* reaction Co(CO)3(NO)(g) → Co(s) + 3 CO(g) + NO(g): ωB97M-V with measured sublimation enthalpies (remark: this method missed its lab check) reaction enthalpy at 298 K 0.49 eV